Compound & Space group & Case & Method & Result \\
\hline
tetragonal ScTa$_2$Ga$_4$ & I4/mmm & - & HISS+SOC & electronic density of states near the Fermi level (within about 0.2 eV) 0.258 states/eV per atom \\
hexagonal UPt$_2$Sn & P6$_3$/mmc & - & PBEsol & electronic density of states near the Fermi level (within about 0.2 eV) 1.584 states/eV per atom; spin polarization near the Fermi level 43.67 %; maximum spin magnetic moment on a single atom 1.167 μ_B \\
cubic Ag$_3$Zn & Pm-3m & at the lattice parameters of Ag$_3$Hg & WC & electronic density of states near the Fermi level (within about 0.2 eV) 0.288 states/eV per atom; mean Fermi speed 11.47 10⁵ m/s \\
cubic CoCuBi & F-43m & - & r2SCAN+rVV10 & electronic density of states near the Fermi level (within about 0.2 eV) 1.139 states/eV per atom; mean Fermi speed 3.131 10⁵ m/s; spin polarization near the Fermi level -65.17 %; maximum spin magnetic moment on a single atom 1.666 μ_B \\